| crystal | system | method | remark | result |
|---|---|---|---|---|
| SiOCH, modeled as methylated amorphous SiO2 with 2.8 Si-CH3 and 1.4 OH per nm² | reaction aniline → NHPh* + H* (by N-H scission, opening one of the surface's Si-O bonds), 1.45 nm² cell | HSE06-D3(BJ)//r²SCAN+rVV10 | r2SCAN+rVV10 missed its lab check on barriers; one patch of a glass that a learned potential made; the slab may have a lower form | activation energy from the adsorbed state 1.48 eV; ΔE‡ relative to the separated reactants 0.43 eV |
| H-covered Si0.5Ge0.5(100)-(2×1) in which both atoms of every dimer carry one H each | reaction Si-H* + SiHCl3 → Si-Cl* + SiH2Cl2, 1.22 nm² cell | ωB97M-V//r²SCAN+rVV10 | r2SCAN+rVV10 missed its lab check on barriers; one random arrangement of the alloy | activation energy from the adsorbed state 1.69 eV; ΔE‡ relative to the separated reactants 1.29 eV |
| (0001)-oriented α-Al2O3 with a hydroxylated surface, 15.3 bridge-bonded OH per nm² | reaction O-AlCl2* + H2O → O-AlCl(OH)* + HCl (co-reactant's ligand exchange; following O-H* + AlCl3 → O-AlCl2* + HCl; the grafted Al is bonded to one O and two OH of the surface), 1.37 nm² cell | RPBE//r²SCAN+rVV10 | r2SCAN+rVV10 missed its lab check on barriers; a lower path may exist; the products lie above the transition state; the saddle covers only part of the step | activation barrier relative to the adsorbed state 0.19 eV; ΔE_TS with reactants at infinite separation as reference 0.04 eV; overall reaction barrier, maximum energy rise from any state to a subsequent state, including product desorption 0.36 eV |
| H/Si(111) at a coverage of one H on every top-layer Si atom | etch step (*Si)Ge(OH)3 + HCl(g) → *SiH + GeCl(OH)3(g) (HCl breaking the last Ge-Si back bond), 1.15 nm² cell | RPBE//r²SCAN+rVV10 | r2SCAN+rVV10 missed its lab check on barriers | activation barrier relative to the adsorbed reactants 1.89 eV; saddle-point energy relative to the separated-reactant asymptote 1.75 eV; transition-state energy relative to the adsorbed products 2.06 eV |
| Ge(110), with one H on each top Ge atom | etch step (*Ge)(*GeH)2GeH + HBr(g) → (*Ge)(*GeH)2GeBr + H2(g) (HBr replacing H), 1.36 nm² cell | rev-vdW-DF2//r²SCAN+rVV10 | r2SCAN+rVV10 missed its lab check on barriers | activation barrier relative to the adsorbed reactants 0.98 eV; saddle-point energy relative to the separated-reactant asymptote 0.81 eV; transition-state energy relative to the adsorbed products 1.16 eV |
| adsorbate-free Mo(110) | reaction F* + SiMe3* → SiMe3F (ligand's removal by a reducing agent's fragment; following SiMe3F → SiMe3* + F*; the grafted Si is bonded to three Mo of the surface), 1.12 nm² cell | RPBE//r²SCAN+rVV10 | not checked against measurements | activation barrier 1.19 eV; barrier for the back reaction of the adsorbed products 1.16 eV; overall reaction barrier, maximum energy rise from any state to a subsequent state, including product desorption 1.19 eV |
| 4H-SiC(0001) slab with every top-layer silicon atom terminated by one OH group | reaction O-H* + MoCl5 → O-MoCl4* + HCl, 0.98 nm² cell | HSE06-D3(BJ)//r²SCAN+rVV10 | r2SCAN+rVV10 missed its lab check on barriers; a higher saddle may lie on the way; on the hexagonally stacked one of this polytype's two terraces | activation energy from the adsorbed state 0.73 eV; ΔE‡ relative to the separated reactants 0.12 eV |
| amorphous HfO2 surface with an OH density of 6.7 nm⁻² | reaction O-H* + Si(nPr)(OMe)3 → O-Si(nPr)(OMe)2* + MeOH (Si(nPr)(OMe)3 = trimethoxy(propyl)silane), 1.19 nm² cell | r²SCAN+rVV10 | this method missed its lab check on barriers; one patch of a glass that a learned potential made | activation energy from the adsorbed state 0.72 eV; ΔE‡ relative to the separated reactants -0.82 eV |
| (10-10) face of AlN with all outermost Al singly NH2-terminated and all outermost N singly H-terminated | reaction N-AlMe(OiPr)* + NH2 → N-Al(OiPr)(CH2)* + NH3 (hydrogen abstraction by a radical; following N-H* + AlMe2(OiPr) → N-AlMe(OiPr)* + CH4; the grafted Al is bonded to one N and one NH2 of the surface), 0.93 nm² cell | rev-vdW-DF2//r²SCAN+rVV10 | not checked against measurements | energy barrier relative to the adsorbed reactants 0.06 eV; saddle-point energy relative to the reactant asymptote -0.19 eV; transition-state energy relative to the adsorbed products 0.56 eV; effective barrier with desorption included (largest climb from any state to a later one along the reaction path) 0.23 eV |
| H-passivated GaN(0001) | reaction GaCH3(g) + H* → GaH(CH3)* (insertion in a surface bond) at a surface Ga atom, H on three top atoms in four, 1.05 nm² cell | r²SCAN+rVV10 | not checked against measurements | activation barrier relative to the adsorbed state 1.51 eV; ΔE_TS with reactants at infinite separation as reference -0.99 eV |
| clean GaAs(001)-c(4×4)β | reaction 2 As (top layer) → As2(g) + a dimer vacancy (desorption of a group V dimer) at the two atoms of one dimer (bare As and bare As), the dimer is the middle one of its block, 1.28 nm² cell | rev-vdW-DF2//r²SCAN+rVV10 | not checked against measurements; for the first to leave a perfect terrace; no saddle was found | activation barrier 4.27 eV |
| clean tungsten (110) surface | reaction BuNH2 → C4H10N* + H* (by C-H scission; BuNH2 = butylamine), 1.13 nm² cell | rev-vdW-DF2//r²SCAN+rVV10 | r2SCAN+rVV10 missed its lab check on barriers | activation energy from the adsorbed state 0.58 eV; ΔE‡ relative to the separated reactants -1.02 eV |